KCoSnO₄ [P2₁/m] | r2SCAN+U | ρ_calc: 4.72 g/cc | E_compound − E_competing phases: 25 meV per atom
ScZrAl₄ [P6₃mc] | r2SCAN | E_form: -0.56 eV atom⁻¹
I2O5 [Pc] | r2SCAN+D4 | ρ_calc: 5.04 g/cc; vs experiment: I2O5 (P21/c): density 4.98 g/cm³ (298 K)
Tl₂Pb₂Sb₂Te₃ [R3̄m], treated as non-magnetic | r2SCAN+rVV10 | E_form: -0.28 eV atom⁻¹
CsTl₄F₅ [Ama2] | PBE | calculated minimum direct energy gap: 2.91 eV
FeMoN₂ [Cm] | r2SCAN | E_form: -0.38 eV atom⁻¹
Cs₂LiGdI₆ [P6₃mc] | PBE | ρ_calc: 3.85 g/cc | E_compound − E_competing phases: 61 meV per atom | crystal binding energy relative to isolated atoms: 2.88 eV atom⁻¹
Rb₂Si₄O₉ [R3̄m] | r2SCAN | calculated minimum direct energy gap: 5.21 eV
Rb₂MnCl₄ [Pbam] | r2SCAN | maximum magnetic moment on an individual atom: 4.41 μB | saturation magnetic polarisation Js: 0.00 T | energy by which FM order is favored over the best competing order: -3 meV per magnetic atom; vs experiment: Rb2MnCl4 (tetragonal, I4/mmm): ordered moment 4.4 μB (for Mn, 4.2 K)
LuAgF4 [P-6] | HSE06 | magnetic moment: 0.00 μ_B/atom
BeCO₃ [Ama2], gap: HSE06, wavelength: 589, thickness: 500 | an independent-particle absorption spectrum (r2SCAN, shifted to HSE06's gap) | calculated absorption onset relative to the band gap: 0.24 eV | variation of the optical absorption onset with polarisation: 0.37 eV | α(589 nm): 0.00 per μm | photovoltaic efficiency limit for an absorber thickness of 500 nm: 0.0 % | refractive index n (λ = 589 nm): 1.56 | birefringence Δn at 589 nm: 0.144
RbCoO₂ [P2₁2₁2₁] | r2SCAN+U | ρ_calc: 4.48 g/cc | E_compound − E_competing phases: -11 meV per atom; vs experiment: RbCoO2 (orthorhombic, Pbca): density 4.46 g/cm³ (powder, directly measured, not X-ray density)